Computed values

monoclinic Re3Cl8F (C2/m), middle dopant pair by r2SCAN+rVV10 (remark: doubtful: the cell may not be fully relaxed) → closest separation of the F atom pair 3.755 Å
triclinic Sc15Mo3N16F2 (P-1), close dopant pair by DFT (r2SCAN) → closest separation of the F atom pair 3.043 Å